Formula; Space group; System; Method; Remark; Highest stable charge [e]; Lowest stable charge [e]
wurtzite CdSe; P63mc; Fe on Cd's site; DD-RSH-CAM; this method missed its lab check; 1; 0.00